Simulation summary

r²SCAN+U run on Mn3Sn3Te2O16 (space group Cm) finished: electrons per atom (filled shells, Te 5s) = 0.7, band centre from the valence band top (filled shells, Te 5s) = -11.44 eV, electrons per atom (filled shells, Te 5p) = 1.3, band centre from the valence band top (filled shells, Te 5p) = -7.11 eV, electrons per atom (filled shells, O 2p) = 5.0, band centre from the valence band top (filled shells, O 2p) = -4.26 eV